tetragonal indium arsenide in P4₂/mnm was studied in LDA, where its formation enthalpy equals -0.14 eV/atom. When InAs (F-43m) is measured, the formation enthalpy is -0.304 eV/atom (298 K).